Computed values

Within PBE, AuAl(010) (space group P21/m, No. 11) (slab thickness = 8.7 Å) is found to have a density of states within about 0.4 eV of the Fermi level of 0.330 states/eV per atom.

SnMoSeS3 (space group Pm, No. 6) was studied in r2SCAN+rVV10, where its density of states within about 0.4 eV of the Fermi level equals 0.239 states/eV per atom.

Within r2SCAN, a neutral strontium-site vacancy (VSr) in SrGa2H2 (space group P-3m1, No. 164) (40 atoms/cell) is found to have a density of states within about 0.4 eV of the Fermi level of 0.131 states/eV per atom.

Within r2SCAN+SOC, delta3-MoN is found to have a density of states within about 0.4 eV of the Fermi level of 0.376 states/eV per atom.

Platinum-site gold (AuPt) (next to 3 Ge, 4 Pd and 3 Si) in Pt2Pd2GeSi3 (space group Pm, No. 6) (12.5% Au-doped) was studied in r2SCAN, where its density of states within about 0.4 eV of the Fermi level equals 0.266 states/eV per atom.

Within WC, hcp Re is found to have a density of states within about 0.4 eV of the Fermi level of 0.829 states/eV per atom.

Zirconium-site hafnium (HfZr) (14-fold site) in Zr6NiTe2 (space group P-62m, No. 189) (16.7% Hf-doped) was studied in r2SCAN, where its density of states within about 0.4 eV of the Fermi level equals 0.602 states/eV per atom.

NaSb2 (space group Fd-3m, No. 227) was studied in PBEsol (remark: doubtful), where its density of states within about 0.4 eV of the Fermi level equals 0.249 states/eV per atom.

CoPt3Si4 (space group Pm, No. 6) was studied in r2SCAN, where its density of states within about 0.4 eV of the Fermi level equals 0.242 states/eV per atom.

Within r2SCAN+SOC, ThWB4 (space group Cmmm, No. 65) is found to have a density of states within about 0.4 eV of the Fermi level of 0.295 states/eV per atom.

Within rSCAN, boron-site carbon (CB) in ScCo3B2 (space group P6/mmm, No. 191) (25% C-doped) is found to have a density of states within about 0.4 eV of the Fermi level of 0.454 states/eV per atom.

Substitutional gallium (GaMg) in Mg (space group Fm-3m, No. 225) (1-in-27 replacement) was studied in PBEsol, where its density of states within about 0.4 eV of the Fermi level equals 0.445 states/eV per atom.

Within PBE+D3(BJ), TaNbW2Se8 (space group Pmm2, No. 25) is found to have a density of states within about 0.4 eV of the Fermi level of 0.378 states/eV per atom.

Pt substituting for Fe in FeCoNi (space group P3m1) (1 in 9) was studied in PBEsol, where its density of states within about 0.4 eV of the Fermi level equals 1.201 states/eV per atom, its spin polarisation near the Fermi level equals -49.75 %, its net spin moment of the cell equals 40.79 μB and its largest spin moment on one atom equals 2.439 μB.

Within vdW-DF-cx, YGa2 (space group P6/mmm) is found to have a density of states within about 0.4 eV of the Fermi level of 0.458 states/eV per atom.

Within LDA, a neutral interstitial hydrogen atom (H_i) in NbMoS4 (space group P-6m2, No. 187) (24 atoms/cell) is found to have a density of states within about 0.4 eV of the Fermi level of 0.269 states/eV per atom.

Within r2SCAN, AgAuNi4Sn4 (space group Pm, No. 6) is found to have a density of states within about 0.4 eV of the Fermi level of 0.353 states/eV per atom.

Within GFN1-xTB (tight binding), CSi3 (space group P3m1, No. 156) is found to have a density of states within about 0.4 eV of the Fermi level of 0.089 states/eV per atom.

Within PBEsol, nitrogen-site carbon (CN) in antiperovskite Mn3AlN (space group Pm-3m, No. 221) (25% C-doped) is found to have a density of states within about 0.4 eV of the Fermi level of 0.779 states/eV per atom, a spin polarisation near the Fermi level of -20.27 %, a net spin moment of the cell of 11.62 μB and a largest spin moment on one atom of 1.052 μB.

ZrTaAlC (space group P-3m1, No. 164) was studied in PBE, where its density of states within about 0.4 eV of the Fermi level equals 0.360 states/eV per atom.

A neutral arsenic-on-tungsten antisite defect (AsW) (6-fold site) in W2As3 (space group C2/m, No. 12) (30 atoms/cell) was studied in r2SCAN, where its density of states within about 0.4 eV of the Fermi level equals 0.365 states/eV per atom.

Within PBE, CoCuO4 (space group Cmmm, No. 65) is found to have a density of states within about 0.4 eV of the Fermi level of 0.718 states/eV per atom, a spin polarisation near the Fermi level of -18.64 % and a largest spin moment on one atom of 0.943 μB.

Within PBEsol, As substituting for Se in RbCeOSe (space group Pmm2) (under +1.2% of biaxial strain in the (001) plane (on the ordered crystal's own axes), 25% As) (remark: doubtful) is found to have a density of states within about 0.4 eV of the Fermi level of 1.157 states/eV per atom and a spin polarisation near the Fermi level of 81.54 %.

Within LDA, Pt4NiSi5 (space group P3m1, No. 156) is found to have a density of states within about 0.4 eV of the Fermi level of 0.384 states/eV per atom.